DFT results

When [Cu(C$_2$H$_3$N$_3$)(OH)](aq) + C$_2$H$_2$N$_3$⁻(aq) ⇌ [Cu(C$_2$H$_2$N$_3$)$_2$]⁻(aq) + H$_2$O (ligand, in any protonation state: 1,2,4-triazole) is calculated with PBE0-D3(BJ)/SMD//B3LYP-D4 with no outer waters (remark: the same calculation in ωB97M-V/SMD missed its lab check; the method's mean absolute error on like measurements is 8.8 log units), the log10 of the binding constant at 25 °C is 11.3.
When the aqueous 1:1 reaction of [In(H$_2$O)$_6$]³⁺ with the SO$_4$²⁻ anion yielding [In(SO$_4$)(H$_2$O)$_5$]⁺ plus H$_2$O (ligand, in any protonation state: sulfate) is calculated with r2SCAN-D4/SMD//B3LYP-D4 with 12 explicit outer waters (remark: the same calculation in ωB97M-V/SMD missed its lab check; the method's mean absolute error on like measurements is 1.9 log units), the log10 of the binding constant at 25 °C is 7.6.
When the displacement of one H$_2$O from aqueous [TiCl(H$_2$O)$_5$]³⁺ by Cl⁻ to form [TiCl$_2$(H$_2$O)$_4$]²⁺ is calculated with PBE0-D3(BJ)/SMD//B3LYP-D4 with 12 explicit outer waters (remark: the same calculation in ωB97M-V/SMD missed its lab check; the method's mean absolute error on like measurements is 2.2 log units), the log10 of the binding constant at 25 °C is -4.5.
When [Mn(H$_2$O)$_6$]²⁺(aq) + C$_3$H$_4$N$_2$(aq) ⇌ [Mn(C$_3$H$_4$N$_2$)(H$_2$O)$_5$]²⁺(aq) + H$_2$O (ligand, in any protonation state: imidazole) is calculated with PBE0-D3(BJ)/SMD//B3LYP-D4 with 12 explicit outer waters (remark: the same calculation in ωB97M-V/SMD missed its lab check; the method's mean absolute error on like measurements is 2.2 log units), the log10 of the binding constant at 25 °C is 2.2.
When the solution-phase binding step F⁻ + [ScF$_4$(H$_2$O)$_2$]⁻ ⇄ [ScF$_5$(H$_2$O)]²⁻ + H$_2$O (solvent: water) is calculated with ωB97M-V/C-PCM//B3LYP-D4 with no outer waters (remark: the same calculation in ωB97M-V/SMD missed its lab check), the log10 of the binding constant at 25 °C is 10.1.
We ran ωB97M-V/SMD//B3LYP-D4 with 12 explicit outer waters on the aqueous equilibrium [Ni(H2O)6]²⁺ + S2O3²⁻ ⇌ [Ni(S2O3)(H2O)5] + H2O (ligand, in any protonation state: thiosulfate) (remark: this method missed its lab check; the method's mean absolute error on like measurements is 1.8 log units) and found that its log10 of the binding constant at 25 °C is 4.7 and its standard Gibbs energy of reaction at 25 °C is -27.1 kJ/mol.
We ran ωB97M-V/SMD//B3LYP-D4 with 12 explicit outer waters on the ligand substitution [Ni(HO$_2$)(H$_2$O)$_5$]⁺ + HO$_2$⁻ → [Ni(HO$_2$)$_2$(H$_2$O)$_4$] + H$_2$O in aqueous solution (ligand, in any protonation state: peroxide) (remark: this method missed its lab check; the method's mean absolute error on like measurements is 1.8 log units) and found that its log10 of the binding constant at 25 °C is 2.2 and its standard Gibbs energy of reaction at 25 °C is -12.4 kJ/mol.
We ran DLPNO-CCSD(T)/CBS//B3LYP-D4 plus ωB97M-V/SMD solvation with no outer waters on the aqueous equilibrium [Pt(H2O)4]²⁺ + C2H4NO2⁻ ⇌ [Pt(C2H4NO2)(H2O)2]⁺ + 2 H2O (ligand, in any protonation state: glycinate) (remark: the same calculation in ωB97M-V/SMD missed its lab check; the method's mean absolute error on like measurements is 9.5 log units) and found that its log10 of the binding constant at 25 °C is 34.0.
When [Fe(H$_2$O)$_6$]²⁺ + H$_3$SiO$_4$⁻ = [Fe(H$_3$SiO$_4$)(H$_2$O)$_5$]⁺ + H$_2$O (aqueous) (ligand, in any protonation state: silicate) is calculated with ωB97M-V/C-PCM//B3LYP-D4 with no outer waters (remark: the same calculation in ωB97M-V/SMD missed its lab check), the log10 of the binding constant at 25 °C is 16.8.
We ran PBE0-D3(BJ)/SMD//B3LYP-D4 with no outer waters on the aqueous equilibrium [Ce(H2O)9]⁴⁺ + C2H3O2⁻ ⇌ [Ce(C2H4O2)(OH)(H2O)7]³⁺ + H2O (ligand, in any protonation state: acetate) (remark: the same calculation in ωB97M-V/SMD missed its lab check; the method's mean absolute error on like measurements is 8.8 log units) and found that its log10 of the binding constant at 25 °C is 15.7.
When the complex-formation equilibrium Ru(C$_2$O$_4$)(H$_2$O)$_4$⁺ + C$_2$O$_4$²⁻ = Ru(C$_2$O$_4$)$_2$(H$_2$O)$_2$⁻ + 2 H$_2$O in aqueous medium (ligand, in any protonation state: oxalate) is calculated with ωB97M-V/SMD//B3LYP-D4 with 12 explicit outer waters (remark: this method missed its lab check; the method's mean absolute error on like measurements is 1.8 log units), the log10 of the binding constant at 25 °C is 6.7 and the standard Gibbs energy of reaction at 25 °C is -38.5 kJ/mol.
We ran ωB97M-V/C-PCM//B3LYP-D4 with no outer waters on [Fe(H$_2$O)$_6$]²⁺(aq) + C$_6$H$_5$N$_3$(aq) ⇌ [Fe(C$_6$H$_5$N$_3$)(H$_2$O)$_5$]²⁺(aq) + H$_2$O (ligand, in any protonation state: benzotriazole) (remark: the same calculation in ωB97M-V/SMD missed its lab check) and found that its log10 of the binding constant at 25 °C is -0.2.
When the displacement of 2 H$_2$O from [Co(H$_2$O)$_6$]²⁺(aq) by C$_5$H$_7$O$_2$⁻(aq) to form [Co(C$_5$H$_7$O$_2$)(H$_2$O)$_4$]⁺(aq) (ligand, in any protonation state: acetylacetonate) is calculated with ωB97M-V/C-PCM//B3LYP-D4 with no outer waters (remark: the same calculation in ωB97M-V/SMD missed its lab check), the log10 of the binding constant at 25 °C is 18.9.
When the aqueous equilibrium [Cu(H2O)6]²⁺ + C2H3N4⁻ ⇌ [Cu(C2H4N4)(OH)(H2O)3]⁺ + 2 H2O (ligand, in any protonation state: 3-amino-1,2,4-triazole) is calculated with r2SCAN-D4/SMD//B3LYP-D4 with no outer waters (remark: the same calculation in ωB97M-V/SMD missed its lab check; the method's mean absolute error on like measurements is 8.8 log units), the log10 of the binding constant at 25 °C is 18.6.
When the aqueous equilibrium [Ni(C6H4O2)(H2O)4] + C6H4O2²⁻ ⇌ [Ni(C6H4O2)2(H2O)2]²⁻ + 2 H2O (ligand, in any protonation state: catecholate) is calculated with ωB97M-V/C-PCM//B3LYP-D4 with no outer waters (remark: the same calculation in ωB97M-V/SMD missed its lab check; a structure keeps a stray imaginary mode), the log10 of the binding constant at 25 °C is 21.5.
When the complex formation step NH$_3$ + [Y(H$_2$O)$_8$]³⁺ ⇌ [Y(NH$_3$)(H$_2$O)$_7$]³⁺ + H$_2$O in aqueous medium is calculated with ωB97M-V/SMD//B3LYP-D4 with 12 explicit outer waters (remark: this method missed its lab check; the method's mean absolute error on like measurements is 1.8 log units), the log10 of the binding constant at 25 °C is 2.2 and the standard Gibbs energy of reaction at 25 °C is -12.6 kJ/mol.
When the ligand exchange [Zn(H$_2$O)$_6$]²⁺ + C$_2$O$_4$²⁻ ⇄ [Zn(C$_2$O$_4$)(H$_2$O)$_4$]⁰ + 2 H$_2$O in aqueous medium (ligand, in any protonation state: oxalate) is calculated with ωB97M-V/SMD//B3LYP-D4 with 12 explicit outer waters (remark: this method missed its lab check; the method's mean absolute error on like measurements is 1.8 log units), the log10 of the binding constant at 25 °C is 6.1 and the standard Gibbs energy of reaction at 25 °C is -34.6 kJ/mol.
When [Cr(H$_2$O)$_6$]^3+ + H$_3$SiO$_4$^- <=> [Cr(H$_3$SiO$_4$)(H$_2$O)$_5$]^2+ + H$_2$O (aqueous) (ligand, in any protonation state: silicate) is calculated with PBE0-D3(BJ)/SMD//B3LYP-D4 with 12 explicit outer waters (remark: the same calculation in ωB97M-V/SMD missed its lab check; the method's mean absolute error on like measurements is 2.2 log units), the log10 of the binding constant at 25 °C is 5.2.
When the displacement of one H$_2$O from aqueous [Fe(H$_2$O)$_6$]³⁺ by I⁻ to form [FeI(H$_2$O)$_5$]²⁺ is calculated with ωB97M-V/C-PCM//B3LYP-D4 with no outer waters (remark: the same calculation in ωB97M-V/SMD missed its lab check), the log10 of the binding constant at 25 °C is 9.5.
When the aqueous equilibrium [Sc(H2O)7]³⁺ + C2O4²⁻ ⇌ [Sc(C2O4)(H2O)5]⁺ + 2 H2O (ligand, in any protonation state: oxalate) is calculated with ωB97M-V/SMD//B3LYP-D4 with no outer waters (remark: this method missed its lab check; the method's mean absolute error on like measurements is 8.1 log units), the log10 of the binding constant at 25 °C is 21.8 and the standard Gibbs energy of reaction at 25 °C is -124.5 kJ/mol.
We ran ωB97M-V/SMD//B3LYP-D4 with 12 explicit outer waters on the aqueous equilibrium [CuF3(H2O)3]⁻ + F⁻ ⇌ [CuF4(H2O)]²⁻ + 2 H2O (remark: this method missed its lab check; the method's mean absolute error on like measurements is 1.8 log units) and found that its log10 of the binding constant at 25 °C is -0.7 and its standard Gibbs energy of reaction at 25 °C is 3.9 kJ/mol.
When [Ru(H$_2$O)$_6$]²⁺(aq) + C$_2$H$_3$N$_3$(aq) ⇌ [Ru(C$_2$H$_3$N$_3$)(H$_2$O)$_5$]²⁺(aq) + H$_2$O (ligand, in any protonation state: 1,2,4-triazole) is calculated with ωB97M-V/SMD//B3LYP-D4 with 12 explicit outer waters plus a DLPNO-CCSD(T) correction found without them (remark: the same calculation in ωB97M-V/SMD missed its lab check; the method's mean absolute error on like measurements is 2.3 log units; a structure keeps a stray imaginary mode), the log10 of the binding constant at 25 °C is 8.6.
We ran r2SCAN-D4/SMD//B3LYP-D4 with 12 explicit outer waters on the aqueous equilibrium [Fe(H2O)6]³⁺ + C7H3NO4²⁻ ⇌ [Fe(C7H3NO4)(H2O)3]⁺ + 3 H2O (ligand, in any protonation state: dipicolinate) (remark: the same calculation in ωB97M-V/SMD missed its lab check; the method's mean absolute error on like measurements is 1.9 log units; a structure keeps a stray imaginary mode) and found that its log10 of the binding constant at 25 °C is 18.1.
We ran PBE0-D3(BJ)/SMD//B3LYP-D4 with 12 explicit outer waters on the aqueous complexation of [Ni(H$_2$O)$_6$]²⁺ by C$_6$H$_5$O$_7$³⁻ yielding [Ni(C$_6$H$_5$O$_7$)(H$_2$O)$_3$]⁻ plus 3 H$_2$O (ligand, in any protonation state: citrate) (remark: the same calculation in ωB97M-V/SMD missed its lab check; the method's mean absolute error on like measurements is 2.2 log units) and found that its log10 of the binding constant at 25 °C is 15.2.